Compound	Symmetry	Case	Theory	Remark	Calculated band gap [eV]
NaGaCl$_{3}$Br	Cm	Cm site ordering, fraction of unlike pairs = 50%	HSE06	doubtful: a label or description may not fit the structure that was computed	5.2
Ta$_{3}$Ti$_{2}$W$_{3}$	Immm	+0.8% uniaxial strain parallel to [001]	HSE06	-	0.0